First-principles data

[PET-OMAD-S (machine-learned potential)] Ba2S3Sn (space group No. 164): modulus of rigidity (Hill average) = 23.96 GPa, E_VRH = 61.89 GPa, elastic constant C11 = 79.48 GPa, elastic constant C12 = 29.58 GPa, elastic constant C13 = 39.93 GPa, elastic constant C33 = 67.74 GPa
[PET-OMAD-S (machine-learned potential)] GaAl5As6 (space group C222): modulus of rigidity (Hill average) = 36.66 GPa, E_VRH = 92.96 GPa, VRH Poisson's ratio = 0.268, Vickers hardness predicted by an empirical model = 5.536 GPa, aggregate compressional wave velocity V_P = 5.406 km s⁻¹, polycrystalline transverse sound velocity = 3.044 km s⁻¹
[MACE-MPA-0 (machine-learned potential)] AlGaGeO4 (space group No. 9): modulus of rigidity (Hill average) = 28.61 GPa, E_VRH = 73.24 GPa, highest Γ-point phonon frequency of the simulation cell = 912.1 cm-1, mixing enthalpy with respect to Ama2 GeGa2O4 and Ama2 GeAl2O4 = 3.276 meV atom⁻¹, VRH Poisson's ratio = 0.280, aggregate compressional wave velocity V_P = 5.053 km s⁻¹
[PET-OMat-S (machine-learned potential)] C5VW4 (space group No. 187): modulus of rigidity (Hill average) = 235.8 GPa, E_VRH = 580.0 GPa, elastic constant C11 = 657.5 GPa, elastic constant C12 = 190.4 GPa, elastic constant C13 = 169.7 GPa, elastic constant C33 = 865.6 GPa
[MACE-MPA-0 (machine-learned potential)] YZrIn (space group I4mm): modulus of rigidity (Hill average) = 28.82 GPa, E_VRH = 75.69 GPa, elastic constant C11 = 102.4 GPa, elastic constant C12 = 32.47 GPa, elastic constant C13 = 64.59 GPa, elastic constant C33 = 83.76 GPa
[Stillinger-Weber (force field)] Hg3S4Se2Zn3 (space group No. 156): modulus of rigidity (Hill average) = 27.54 GPa, E_VRH = 73.55 GPa, elastic constant C11 = 114.2 GPa, elastic constant C12 = 56.43 GPa, elastic constant C13 = 52.55 GPa, elastic constant C33 = 117.5 GPa
[PET-OMAD-S (machine-learned potential)] BeCdSe2 (space group Pmc21): modulus of rigidity (Hill average) = 26.75 GPa, E_VRH = 70.00 GPa, VRH Poisson's ratio = 0.308, aggregate compressional wave velocity V_P = 4.270 km s⁻¹, polycrystalline transverse sound velocity = 2.247 km s⁻¹, elastic-constant Debye temperature T_D = 267.4 K
[GGA-PBEsol] Sc4SbS4 (space group I4/m): modulus of rigidity (Hill average) = 42.73 GPa, E_VRH = 108.0 GPa, elastic constant C11 = 149.4 GPa, elastic constant C12 = 33.80 GPa, elastic constant C13 = 31.19 GPa, elastic constant C33 = 199.1 GPa
[PET-OMAD-S (machine-learned potential)] K2P2Pt (space group No. 63): modulus of rigidity (Hill average) = 12.49 GPa, E_VRH = 31.61 GPa, VRH Poisson's ratio = 0.265, aggregate compressional wave velocity V_P = 3.015 km s⁻¹, polycrystalline transverse sound velocity = 1.704 km s⁻¹, elastic-constant Debye temperature T_D = 190.8 K
[PET-OMat-S (machine-learned potential)] Rb3ScCl6 (space group R-3): modulus of rigidity (Hill average) = 3.55 GPa, E_VRH = 9.80 GPa, elastic constant C11 = 21.91 GPa, elastic constant C12 = 13.23 GPa, elastic constant C13 = 8.99 GPa, elastic constant C33 = 18.07 GPa
[r²SCAN] ordered Ga0.5Al0.5Sb (space group No. 10): modulus of rigidity (Hill average) = 30.74 GPa, E_VRH = 77.00 GPa, VRH Poisson's ratio = 0.253, Vickers hardness predicted by an empirical model = 4.641 GPa, aggregate compressional wave velocity V_P = 4.417 km s⁻¹, polycrystalline transverse sound velocity = 2.541 km s⁻¹ [experiment: Ga0.5Al0.5Sb (alloy, F-43m): Knoop hardness 335 kgf/mm² (polycrystal)]
[PET-MAD-S 1.6 (machine-learned potential)] Hg2SSe2Zn (space group No. 156): modulus of rigidity (Hill average) = 17.27 GPa, E_VRH = 46.70 GPa, elastic constant C11 = 71.44 GPa, elastic constant C12 = 41.11 GPa, elastic constant C13 = 37.46 GPa, elastic constant C33 = 104.5 GPa
[SevenNet-l3i5 (machine-learned potential)] Cu2GaAl2 (space group P-3m1): modulus of rigidity (Hill average) = 20.88 GPa, E_VRH = 58.55 GPa, elastic constant C11 = 131.9 GPa, elastic constant C12 = 95.21 GPa, elastic constant C13 = 70.55 GPa, elastic constant C33 = 161.7 GPa
[PET-MAD-S 1.6+D3(BJ) (machine-learned potential)] GeSSe5Sn2 (space group No. 156): modulus of rigidity (Hill average) = 17.87 GPa, E_VRH = 46.31 GPa, elastic constant C11 = 105.0 GPa, elastic constant C12 = 46.47 GPa, elastic constant C13 = 14.55 GPa, elastic constant C33 = 37.59 GPa
[rVV10] HfPt2S5Se (space group P3m1): modulus of rigidity (Hill average) = 29.00 GPa, E_VRH = 71.99 GPa, elastic constant C11 = 157.5 GPa, elastic constant C12 = 42.44 GPa, elastic constant C13 = 20.74 GPa, elastic constant C33 = 37.99 GPa
[GGA-PBEsol] K2BaSnI6 (space group R3): modulus of rigidity (Hill average) = 3.69 GPa, E_VRH = 10.19 GPa, elastic constant C11 = 20.78 GPa, elastic constant C12 = 14.07 GPa, elastic constant C13 = 11.90 GPa
[PET-OMAD-S+D3(BJ) (machine-learned potential)] AlCuInLiS2Te2 (space group No. 1): modulus of rigidity (Hill average) = 19.26 GPa, E_VRH = 51.04 GPa, highest Γ-point phonon frequency of the simulation cell = 461.3 cm-1, mixing enthalpy with respect to I-4 LiCuInAlTe4 and I-4 LiCuInAlS4 = 14.66 meV atom⁻¹, VRH Poisson's ratio = 0.325, aggregate compressional wave velocity V_P = 3.948 km s⁻¹
[PET-OMat-S (machine-learned potential)] ZrAuAl (space group F-43m): modulus of rigidity (Hill average) = 47.53 GPa, E_VRH = 125.2 GPa, elastic constant C11 = 168.8 GPa, elastic constant C12 = 86.19 GPa, elastic constant C44 = 52.19 GPa, VRH Poisson's ratio = 0.317
[PET-OMat-S (machine-learned potential)] Cu2MgSiTe4 (space group No. 121): modulus of rigidity (Hill average) = 19.56 GPa, E_VRH = 51.66 GPa, elastic constant C11 = 65.62 GPa, elastic constant C12 = 40.40 GPa, elastic constant C13 = 40.18 GPa, elastic constant C33 = 60.09 GPa
[PET-OMAD-S (machine-learned potential)] OSc6Sn2 (space group No. 225): modulus of rigidity (Hill average) = 42.94 GPa, E_VRH = 109.7 GPa, elastic constant C11 = 123.1 GPa, elastic constant C12 = 61.67 GPa, elastic constant C44 = 53.75 GPa, VRH Poisson's ratio = 0.277
[LDA+U] AlO4V (space group No. 216): modulus of rigidity (Hill average) = 19.89 GPa, E_VRH = 55.94 GPa, elastic constant C11 = 115.2 GPa, elastic constant C12 = 90.89 GPa, elastic constant C44 = 27.65 GPa
[GGA-PBEsol] AgGaS3Zn (space group No. 8): modulus of rigidity (Hill average) = 26.27 GPa, E_VRH = 70.45 GPa, VRH Poisson's ratio = 0.341, aggregate compressional wave velocity V_P = 4.861 km s⁻¹, polycrystalline transverse sound velocity = 2.388 km s⁻¹
[GGA-PBEsol] pyrite-type RuS2 (space group No. 205): modulus of rigidity (Hill average) = 132.5 GPa, E_VRH = 324.8 GPa, elastic constant C11 = 448.6 GPa, elastic constant C12 = 71.68 GPa, elastic constant C44 = 104.3 GPa
[PET-OMat-S (machine-learned potential)] ScNiAl (space group P-62m): modulus of rigidity (Hill average) = 44.44 GPa, E_VRH = 116.9 GPa, elastic constant C11 = 161.8 GPa, elastic constant C12 = 71.19 GPa, elastic constant C13 = 91.97 GPa, elastic constant C33 = 121.1 GPa
[PET-OMat-S (machine-learned potential)] Al4AuSi (space group No. 123): modulus of rigidity (Hill average) = 33.91 GPa, E_VRH = 90.41 GPa, elastic constant C11 = 138.7 GPa, elastic constant C12 = 55.42 GPa, elastic constant C13 = 71.08 GPa, elastic constant C33 = 142.4 GPa
[GGA-PBEsol] BiCsSSe (space group No. 8): modulus of rigidity (Hill average) = 18.54 GPa, E_VRH = 47.59 GPa, highest Γ-point phonon frequency of the simulation cell = 215.0 cm-1, mixing enthalpy with respect to R3m CsBiSe2 and R3m CsBiS2 = 5.834 meV atom⁻¹, VRH Poisson's ratio = 0.283, aggregate compressional wave velocity V_P = 3.200 km s⁻¹
[MACE-MPA-0 (machine-learned potential)] Al3As4In3P2 (space group No. 156): modulus of rigidity (Hill average) = 27.71 GPa, E_VRH = 73.20 GPa, elastic constant C11 = 113.5 GPa, elastic constant C12 = 49.68 GPa, elastic constant C13 = 40.47 GPa, elastic constant C33 = 124.7 GPa
[MACE-MPA-0 (machine-learned potential)] La2Au3Ag (space group Pmm2): modulus of rigidity (Hill average) = 11.11 GPa, E_VRH = 31.53 GPa, VRH Poisson's ratio = 0.419, aggregate compressional wave velocity V_P = 2.703 km s⁻¹, polycrystalline transverse sound velocity = 1.008 km s⁻¹, elastic-constant Debye temperature T_D = 116.9 K
[rVV10] SnB2O3Br2 (space group P31m): modulus of rigidity (Hill average) = 23.77 GPa, E_VRH = 61.16 GPa, elastic constant C11 = 179.1 GPa, elastic constant C12 = 90.93 GPa, elastic constant C13 = 11.41 GPa
[GGA-PBEsol] In2N4ScY (space group No. 10): modulus of rigidity (Hill average) = 97.11 GPa, E_VRH = 247.6 GPa, VRH Poisson's ratio = 0.275, aggregate compressional wave velocity V_P = 6.731 km s⁻¹, polycrystalline transverse sound velocity = 3.750 km s⁻¹
[PET-OMAD-S (machine-learned potential)] CaLiRbSe2 (space group No. 119): modulus of rigidity (Hill average) = 4.83 GPa, E_VRH = 13.20 GPa, elastic constant C11 = 37.07 GPa, elastic constant C12 = 10.92 GPa, elastic constant C13 = 7.24 GPa, elastic constant C33 = 25.97 GPa
[r²SCAN] PbPdTi6 (space group No. 200): modulus of rigidity (Hill average) = 66.14 GPa, E_VRH = 169.6 GPa, elastic constant C11 = 237.4 GPa, elastic constant C12 = 75.65 GPa, elastic constant C44 = 57.80 GPa, VRH Poisson's ratio = 0.282